DFT results

| Crystal | Symmetry | Case | Theory | Remark | Result |
|---|---|---|---|---|---|
| VRhCo4 intermetallic | F-43m | - | r²SCAN | doubtful | DOS near EF (about ±0.2 eV) 0.945 states/eV per atom; spin polarization near the Fermi level -52.56 %; largest atomic spin magnetic moment 1.990 Bohr magnetons |
| Sr2NiCuAs2 | P-6m2 | - | HSE | - | DOS near EF (about ±0.2 eV) 0.199 states/eV per atom; Voigt–Reuss–Hill shear modulus 37.03 GPa; Hill Young's modulus EH 93.63 GPa; second-order elastic constant C11 132.6 GPa; second-order elastic constant C12 63.41 GPa; second-order elastic constant C13 29.66 GPa |
| Pt3Sb (platinum antimonide) | P63/mmc | on the lattice of Rh3Sb | WC | - | DOS near EF (about ±0.2 eV) 0.610 states/eV per atom |
| Hf4CoSi (hafnium cobalt silicide) | I422 | on the lattice of Ta4CoSi | r²SCAN | - | DOS near EF (about ±0.2 eV) 0.771 states/eV per atom; intraband plasma frequency ωp (isotropic average) 2.872 eV; basal-plane Drude plasma energy ħω_p 2.107 eV; c-axis Drude plasma frequency 3.984 eV; (ρλ)_avg over directions 17.13 10⁻¹⁶ Ω m²; (ρλ)_ab 27.42 10⁻¹⁶ Ω m² |
| AsGa2InN2 | P3m1 | +1.2% biaxial strain in the (10-10) plane | GGA-PBEsol | - | DOS near EF (about ±0.2 eV) 0.108 states/eV per atom; strain energy 2.603 meV per atom; mean biaxial stress (tension positive) 2.178 GPa |
| Mg3Ru2Ag | P4/mmm | - | BEEF-vdW | - | DOS near EF (about ±0.2 eV) 0.704 states/eV per atom; spin polarization near the Fermi level -33.45 %; largest atomic spin magnetic moment 0.773 Bohr magnetons |
| Ti3GaC (titanium gallium carbide) | Cmcm | -0.8% uniaxial strain along [001] | r²SCAN | - | DOS near EF (about ±0.2 eV) 0.616 states/eV per atom; strain energy 0.850 meV per atom; σ_uniaxial (tensile > 0) -2.474 GPa |
| TiNbCoSi2 (titanium niobium cobalt silicide) | I-4m2 | at 2.5 GPa | GGA-PBEsol | - | DOS near EF (about ±0.2 eV) 0.882 states/eV per atom; spin polarization near the Fermi level 7.72 %; largest atomic spin magnetic moment 1.035 Bohr magnetons |
| ScNb2Zn6 intermetallic | P6/mmm | - | GGA-PBEsol | - | DOS near EF (about ±0.2 eV) 0.656 states/eV per atom; Voigt–Reuss–Hill shear modulus 81.27 GPa; Hill Young's modulus EH 201.1 GPa; second-order elastic constant C11 246.7 GPa; second-order elastic constant C12 72.40 GPa; second-order elastic constant C13 77.80 GPa |
| Al2CFHf4 | P-3m1 | - | r²SCAN+rVV10 | - | DOS near EF (about ±0.2 eV) 0.448 states/eV per atom |
| HfTi2 intermetallic | P-62m | on the lattice of HfZr2 | HISS | - | DOS near EF (about ±0.2 eV) 0.693 states/eV per atom |
| Pt2AuLi3 intermetallic | P4/mmm | at 3 GPa | r²SCAN | - | DOS near EF (about ±0.2 eV) 0.279 states/eV per atom |
| Sr2Ni3 | Immm | - | AM05 | - | DOS near EF (about ±0.2 eV) 0.644 states/eV per atom |
| HfCoNiSi3 (hafnium cobalt nickel silicide) | R3m | - | r²SCAN-L | - | DOS near EF (about ±0.2 eV) 0.331 states/eV per atom |
| TiWAlC (titanium tungsten aluminum carbide) | P-3m1 | - | optB88-vdW | - | DOS near EF (about ±0.2 eV) 0.358 states/eV per atom |
| Sc3SeTe2 | P-3m1 | -1.5% uniaxial strain along [0001] | HSE | - | DOS near EF (about ±0.2 eV) 0.562 states/eV per atom; strain energy 1.029 meV per atom; σ_uniaxial (tensile > 0) -0.956 GPa |